Compound & Space group & Theory & Static dielectric constant ε$_{0}$ \\
\hline
BeHgSi2As4 & I-4 & HSEsol & 12.9 \\